Calculated properties

Calculations on an O atom (bonded to 2 In, 1 Ga and 1 Zn; 2.77 Å from the defect) at an O vacancy holding one H (charge +1; as H on metal; the missing O was bonded to 2 In and 2 Zn; nearest metals In at 2.0 Å, Zn at 2.2 Å, In at 2.3 Å, Zn at 2.6 Å and In at 3.4 Å) in amorphous multicomponent oxide with In, Ga and Zn cations in a mole ratio of 4:2:3 with DFT (r2SCAN) (remark: not checked against measurements; a learned potential made the glass; without the cell's charged background, about 0.2 eV higher per unit of positive charge; with the core hole its sign may differ) yield an initial-state O 1s core-level binding energy shift relative to the O average in the defect-free film of 0.51 eV and an initial-state oxygen 1s core-electron binding energy minus that of the same atom without the defect of 0.08 eV.
Calculations on an O atom (bonded to 2 In and 2 Zn; 3.17 Å from the defect) at an O vacancy holding one H (charge +1; as H on metal; the missing O was bonded to 1 In, 1 Ga and 1 Zn; nearest metals Ga at 1.6 Å, Zn at 2.0 Å, In at 2.4 Å, Zn at 3.5 Å and Zn at 3.7 Å) in amorphous In-Ga-Zn oxide (In:Ga:Zn = 2:1:2) with DFT (r2SCAN) (remark: not checked against measurements; a learned potential made the glass; without the cell's charged background, about 0.2 eV higher per unit of positive charge; with the core hole its sign may differ) yield an initial-state O 1s core-level binding energy shift relative to the O average in the defect-free film of 0.37 eV and an initial-state oxygen 1s core-electron binding energy minus that of the same atom without the defect of 0.06 eV.
Calculations on an O atom (bonded to 2 Ga and 1 Zn; to 2 Ga and 2 Zn without the defect; 2.93 Å from the defect) at interstitial H (charge +1; as a hydroxyl; nearest metals Zn at 2.6 Å, Zn at 2.6 Å, In at 2.8 Å, In at 2.9 Å and Ga at 3.2 Å) in underdense amorphous InGaZnO4 of density 5.24 g/cm³ with DFT (r2SCAN) (remark: not checked against measurements; a learned potential made the glass; without the cell's charged background, about 0.2 eV higher per unit of positive charge; with the core hole its sign may differ) yield an initial-state O 1s core-level binding energy shift relative to the O average in the defect-free film of 0.39 eV and an initial-state oxygen 1s core-electron binding energy minus that of the same atom without the defect of -0.28 eV.
With DFT (r2SCAN), we obtain for an O atom (neighbours In at 2.11 Å (which has 5 O), In at 2.15 Å (5 O), In at 2.18 Å (6 O), In at 2.35 Å (6 O)) in amorphous multicomponent oxide with In, Ga and Zn cations in a mole ratio of 10:1:1 (defect-free, quenched sample 4) (remark: not checked against measurements; a learned potential made the glass) an initial-state O 1s core-level binding energy shift relative to the O average in the defect-free film of -0.40 eV.
Calculations on an O atom (bonded to 4 In; to 3 In without the defect; 2.65 Å from the defect) at interstitial H (charge -1; as H on metal; nearest metals In at 1.8 Å, In at 2.6 Å, In at 2.7 Å, In at 3.0 Å and In at 3.1 Å) in amorphous indium-zinc oxide (5:1 In:Zn) with DFT (r2SCAN) (remark: not checked against measurements; a learned potential made the glass; usually not the lowest form at this charge; without the cell's charged background, about 0.2 eV higher per unit of positive charge; with the core hole its sign may differ) yield an initial-state O 1s core-level binding energy shift relative to the O average in the defect-free film of -0.52 eV and an initial-state oxygen 1s core-electron binding energy minus that of the same atom without the defect of 0.14 eV.
With DFT (r2SCAN), we obtain for an O atom (bonded to 1 Ga and 2 Zn; 3.25 Å from the defect) at an O vacancy holding one H (charge -1; as H on metal; the missing O was bonded to 1 In and 2 Zn; nearest metals Zn at 1.8 Å, In at 2.1 Å, Zn at 2.8 Å, Zn at 2.8 Å and Zn at 3.0 Å) in amorphous In-Ga-Zn oxide (In:Ga:Zn = 1:3:6) (remark: not checked against measurements; a learned potential made the glass; it may ionize in a larger cell; metals trap two of the electrons, and in HSE06 such forms are almost never as stable as charge +1; without the cell's charged background, about 0.2 eV higher per unit of positive charge; with the core hole its sign may differ) an initial-state O 1s core-level binding energy shift relative to the O average in the defect-free film of -0.31 eV and an initial-state oxygen 1s core-electron binding energy minus that of the same atom without the defect of -0.06 eV.
With DFT (r2SCAN), we obtain for an O atom (bonded to 2 In, 1 Ga and 1 Zn; 3.76 Å from the defect) at interstitial H (charge -1; as a hydroxyl; nearest metals Ga at 2.4 Å, In at 2.7 Å, In at 2.8 Å, Ga at 3.1 Å and Zn at 3.4 Å) in amorphous In-Ga-Zn oxide (In:Ga:Zn = 1:3:2) (remark: not checked against measurements; a learned potential made the glass; metals trap two of the electrons, and in HSE06 such forms are almost never as stable as charge +1; without the cell's charged background, about 0.2 eV higher per unit of positive charge; with the core hole its sign may differ) an initial-state O 1s core-level binding energy shift relative to the O average in the defect-free film of -0.37 eV and an initial-state oxygen 1s core-electron binding energy minus that of the same atom without the defect of -0.47 eV.
With DFT (r2SCAN), we obtain for an O atom (bonded to 2 In and 1 Zn; 3.19 Å from the defect) at interstitial H (charge +1; as a hydroxyl; nearest metals Zn at 2.4 Å, Zn at 2.5 Å, Zn at 2.6 Å, In at 2.7 Å and Zn at 2.8 Å) in amorphous In-Zn oxide (In:Zn = 1:3) (remark: not checked against measurements; a learned potential made the glass; includes a lasting rearrangement of the glass; without the cell's charged background, about 0.2 eV higher per unit of positive charge; with the core hole its sign may differ) an initial-state O 1s core-level binding energy shift relative to the O average in the defect-free film of -0.21 eV and an initial-state oxygen 1s core-electron binding energy minus that of the same atom without the defect of 0.25 eV.